First-principles data

Compound; Case; Functional; Remark; +2/+1 trap level above the valence band edge of amorphous InGaZn₄O₇ [eV]; +2/0 trap level above the valence band edge of amorphous InGaZn₄O₇ [eV]
oxygen vacancy (V_O) close to the interface between amorphous Al₂O₃ and amorphous InGaZn₄O₇; 3.9 Å into the amorphous Al2O3 from interface 2, at a site bonded to 4 Al; TASK; "one site in one model; one charge is only metastable; a nearby site is lower; a lower state of another sort isn't counted; a lower structure may be missing; the same calculation in HSE06 missed its lab check"; 3.33; 3.12